Computed values

Task: estimate the DFT (PBEsol) result for Ge substituting for Ga (site 6 of 7) in Ga7AlP2As6 in R3m (1 in 21) (remark: doubtful: it relaxed to a cell whose proportions differ from the given one's by over 8%).
Answer: substitutional energy 1.4 eV